{"compound": "YAG (yttrium aluminum garnet)", "system": "Mo substituting for Y", "method": "HSE06 hybrid DFT", "nearest-neighbour distance dNN of Mo (neighbour: O), charge -1 [Å]": 2.25, "Mo dopant offset from the lattice site at q = -1 [Å]": 0.01}